First-principles data

| Compound | Space group | Functional | Result |
|---|---|---|---|
| tetragonal Ca4MnGe | P4/nmm | DFT-r2SCAN | hyperbolic bandwidth 0.00 eV; C* (CIE L*C*h) 7; color coordinate L* 72; colour coordinate a* -6; b* 4; minimum principal-axis plasma energy ħω_p,min 0.75 eV |
| rhombohedral Cs2Au3 | R-3m | DFT-r2SCAN | hyperbolic bandwidth 0.00 eV; C* (CIE L*C*h) 4; color coordinate L* 65; colour coordinate a* -2; b* 3; minimum principal-axis plasma energy ħω_p,min 1.74 eV |
| tetragonal TiMoRe2 | P4/mmm | DFT-r2SCAN | hyperbolic bandwidth 0.00 eV; C* (CIE L*C*h) 3; color coordinate L* 80; colour coordinate a* 3; b* 2; minimum principal-axis plasma energy ħω_p,min 5.35 eV |
| trigonal Zr4C3Br2 | P-3m1 | DFT-r2SCAN | hyperbolic bandwidth 0.07 eV; C* (CIE L*C*h) 7; color coordinate L* 58; colour coordinate a* 7; b* 0.0; minimum principal-axis plasma energy ħω_p,min 0.51 eV |
| pyrochlore Y2V2O7 | - | DFT-r2SCAN | hyperbolic bandwidth 0.00 eV; C* (CIE L*C*h) 4; color coordinate L* 55; colour coordinate a* -3; b* -2; solar absorption efficiency of a flat surface 79 % |
| monoclinic Cu3Ge15O26 | Cm | DFT-r2SCAN | hyperbolic bandwidth 0.34 eV; C* (CIE L*C*h) 11; color coordinate L* 51; colour coordinate a* 0.00; b* 11; minimum principal-axis plasma energy ħω_p,min 0.62 eV |
| cubic TiW7 | Im-3m | DFT-r2SCAN | hyperbolic bandwidth 0.00 eV; C* (CIE L*C*h) 4; color coordinate L* 80; colour coordinate a* 1; b* 4; minimum principal-axis plasma energy ħω_p,min 5.94 eV |
| trigonal Ti2Nb3W5Si8N22 | P3m1 | DFT-r2SCAN | hyperbolic bandwidth 0.02 eV; C* (CIE L*C*h) 13; color coordinate L* 49; colour coordinate a* 10; b* -9; minimum principal-axis plasma energy ħω_p,min 0.00 eV |
| trigonal BiTe | P-3m1 | r²SCAN+rVV10 | hyperbolic bandwidth 0.00 eV; C* (CIE L*C*h) 4; color coordinate L* 87; colour coordinate a* -1; b* -4; solar absorption efficiency of a flat surface 37 % |
| trigonal Mg4Ti2Ta3N9 | P-3m1 | DFT-r2SCAN | hyperbolic bandwidth 0.55 eV; C* (CIE L*C*h) 15; color coordinate L* 48; colour coordinate a* 13; b* -7; minimum principal-axis plasma energy ħω_p,min 1.89 eV |
| tetragonal Ba4FeZnN2 | P4/mmm | DFT-r2SCAN | hyperbolic bandwidth 0.06 eV; C* (CIE L*C*h) 11; color coordinate L* 69; colour coordinate a* -3; b* 11; minimum principal-axis plasma energy ħω_p,min 1.88 eV |
| monoclinic Cu2GeTe3 | Pm | r²SCAN+rVV10 | hyperbolic bandwidth 0.00 eV; C* (CIE L*C*h) 9; color coordinate L* 60; colour coordinate a* 5; b* -8; minimum principal-axis plasma energy ħω_p,min 1.70 eV |
| orthorhombic Ni2RhIr2 | Cmcm | r²SCAN+rVV10 | hyperbolic bandwidth 0.00 eV; C* (CIE L*C*h) 2; color coordinate L* 90; colour coordinate a* 0.00; b* 2; minimum principal-axis plasma energy ħω_p,min 3.08 eV |
| rhombohedral Pd6Te | R-3m | DFT-r2SCAN | hyperbolic bandwidth 0.00 eV; C* (CIE L*C*h) 4; color coordinate L* 81; colour coordinate a* 2; b* 4; minimum principal-axis plasma energy ħω_p,min 3.97 eV |
| hexagonal ZnAl | P63/mmc | DFT-r2SCAN | hyperbolic bandwidth 0.00 eV; C* (CIE L*C*h) 1; color coordinate L* 97; colour coordinate a* 0.00; b* 1; minimum principal-axis plasma energy ħω_p,min 7.87 eV |
| trigonal Mg8Ti4C2O9N | P-3m1 | DFT-r2SCAN | hyperbolic bandwidth 0.26 eV; C* (CIE L*C*h) 33; color coordinate L* 41; colour coordinate a* 32; b* -8; minimum principal-axis plasma energy ħω_p,min 0.00 eV |
| InSb4Te7 | P-3m1 | r²SCAN+rVV10 | hyperbolic bandwidth 0.00 eV; C* (CIE L*C*h) 4; color coordinate L* 86; colour coordinate a* -1; b* -4; minimum principal-axis plasma energy ħω_p,min 0.89 eV |
| Sr2Te5Cl2 | P21/c | DFT-r2SCAN | hyperbolic bandwidth 3.38 eV; C* (CIE L*C*h) 4; color coordinate L* 84; colour coordinate a* -1; b* 4; minimum principal-axis plasma energy ħω_p,min 0.01 eV |
| In2SbTe | R-3m | r²SCAN+rVV10 | hyperbolic bandwidth 0.00 eV; C* (CIE L*C*h) 6; color coordinate L* 84; colour coordinate a* -6; b* 1; minimum principal-axis plasma energy ħω_p,min 5.44 eV |
| monoclinic U2Cr2C3 | C2/m | DFT-r2SCAN | hyperbolic bandwidth 0.00 eV; C* (CIE L*C*h) 5; color coordinate L* 79; colour coordinate a* -1; b* 4; minimum principal-axis plasma energy ħω_p,min 1.34 eV |
| rhombohedral Li12Ca2La2Te3 | R-3m | DFT-r2SCAN | hyperbolic bandwidth 0.00 eV; C* (CIE L*C*h) 40; color coordinate L* 67; colour coordinate a* 7; b* 40; minimum principal-axis plasma energy ħω_p,min 0.84 eV |
| Ta2NbN4 | I4/mmm | r²SCAN+rVV10 | hyperbolic bandwidth 1.03 eV; C* (CIE L*C*h) 15; color coordinate L* 79; colour coordinate a* 6; b* 14; minimum principal-axis plasma energy ħω_p,min 2.86 eV |
| orthorhombic NbMo2Al | Ama2 | DFT-r2SCAN | hyperbolic bandwidth 0.00 eV; C* (CIE L*C*h) 2; color coordinate L* 79; colour coordinate a* 2; b* -2; minimum principal-axis plasma energy ħω_p,min 2.69 eV |
| tetragonal Ta3N4 | I4/mmm | r²SCAN+rVV10 | hyperbolic bandwidth 0.84 eV; C* (CIE L*C*h) 25; color coordinate L* 84; colour coordinate a* 4; b* 25; minimum principal-axis plasma energy ħω_p,min 3.21 eV |